* bare TiSi2(001) (C54 phase) vs OH-terminated amorphous SiO2 (4.1 groups/nm²), initial uptake of HfCl4 after the inhibitor butanethiol (100 Pa; a full layer wherever it stays), precursor gas at 10 Pa: transition-state theory on optB88-vdW//r2SCAN+rVV10 (no better than guessing on published processes) (remark: r2SCAN+rVV10 missed its lab check on sticking probabilities; first steps on ideal surfaces, not a film's selectivity; one patch of a glass that a learned potential made; the limits are for a further step that takes 1 s or no time; the slab has a lower form; this approach missed its lab check on selectivity; uptake on TiSi2(001) is rough) lower end of the estimated range of log10 of the TiSi2(001) versus SiO2 uptake-rate ratio at 150 °C -34.1, lower end of the estimated range of log10 of the TiSi2(001) versus SiO2 uptake-rate ratio at 250 °C -31.0, lower end of the estimated range of log10 of the TiSi2(001) versus SiO2 uptake-rate ratio at 350 °C -28.8, upper estimate of the log10 relative uptake rate, TiSi2 (001) versus SiO2, at 150 °C -30.3, upper estimate of the log10 relative uptake rate, TiSi2 (001) versus SiO2, at 250 °C -25.4, upper estimate of the log10 relative uptake rate, TiSi2 (001) versus SiO2, at 350 °C -22.0